DFT results

[r2SCAN on HSE06 geometries] α-quartz SiO2, substitutional selenium impurity at the oxygen site, charge -1, spin 1/2, about C1 symmetry, nucleus: O with 2 Si at 1.60 to 1.62 Å, 4.09 Å from the atom with the most spin (remark: this charge is never the stable one): quadrupolar coupling constant χ of oxygen-17 = -4.78 MHz, ∫(ρ↑ − ρ↓) dV over the atom's Voronoi cell = 0.005 electrons
[HSE06 on r2SCAN geometries] amorphous In-Ga-Zn oxide (In:Ga:Zn = 1:1:2), O atom (bonded to 1 In, 2 Ga and 1 Zn; 3.15 Å from the defect) at interstitial H (charge -1; as H on metal; nearest metals Zn at 1.7 Å, Zn at 1.7 Å, Ga at 2.5 Å, Zn at 3.0 Å and Ga at 3.2 Å) (remark: such values missed their lab check; a learned potential made the glass; usually not the lowest form at this charge): ¹⁷O C_Q = -2.72 MHz
[r2SCAN-D4/SMD//B3LYP-D4] aqueous cleavage of the Si-Sb bond of SiH2(OH)-SbH2 (a cluster model of antimony-doped silicon) by HF2⁻, associative pathway, 3 additional explicit waters, etchant concentration 1 mol/L (remark: this method missed its lab check; the vibrations don't confirm a saddle): effective activation Gibbs energy at 25 °C (maximum rise above the lowest preceding minimum, reactants included) = 46.3 kJ mol⁻¹, log10 of the Eyring rate constant per bond (s⁻¹) at 25 °C and 1 M etchant = 4.7
[ωB97M-V/SMD//B3LYP-D4] first intermediate in the aqueous cleavage of the Si-Si bond of Si(OH)-Si at a corner of a ten-atom cage cut from silicon and capped with H, as on a (111) face (a cluster model of silicon) by HF2⁻, 3 further explicit waters, etchant at 1 mol/L, associative path; at this point: adduct: WBI(Si–Si_leaving) = 0.75, intrinsic atomic orbital partial charge on the central silicon atom = 0.81 e, IAO-derived partial atomic charge on the Si being displaced = 0.03 e, bond order (Wiberg) of the new Si–F linkage = 0.35
[DFT (r2SCAN)] the Σ13 (320) twin boundary in B20 CoSi (remark: not checked against measurements): grain boundary energy per unit area = 1.446 J m⁻², excess volume per unit area = 0.27 Å
[r2SCAN-D4//ωB97X-D3(BJ)] I-atom loss on electron ionization of gaseous SnFI2 (products: SnFI⁺ + I + 2 e⁻) (remark: not checked against measurements): thermochemical threshold at 0 K = 10.23 eV
[r2SCAN+rVV10] a free-standing (-201) film of 10 cation layers cut from β (C2/m) Ga2O3, indexed on a 12.2 × 3.0 × 5.8 Å cell, bare (remark: not checked against measurements): mean cation Bader charge Q_B in cation layer 1 from the surface, averaged over the upper and lower faces = 1.93 e, mean cation Bader charge Q_B in cation layer 2 from the surface, averaged over the upper and lower faces = 1.93 e, mean cation Bader charge Q_B in cation layer 3 from the surface, averaged over the upper and lower faces = 1.95 e, mean cation Bader charge Q_B in cation layer 4 from the surface, averaged over the upper and lower faces = 1.95 e, mean cation Bader charge Q_B in cation layer 5 from the surface, averaged over the upper and lower faces = 1.96 e
[r2SCAN+rVV10] CHF3 on the fluorinated rutile TiO2(110) surface carrying 5.2 terminal and 5.2 bridging F atoms per nm², molecular adsorption, coverage 0.87 nm⁻² (remark: the surface is metastable, as it has a lower form): surface deformation energy = 0.01 eV, molecular deformation energy on adsorption = 0.00 eV, interaction energy of adsorbate and substrate frozen in their adsorbed geometries = -0.28 eV, E_c^nl contribution to E_ads = -0.15 eV, ΔZPE_ads = 0.02 eV, maximum harmonic frequency of the adsorbate = 3131 1/cm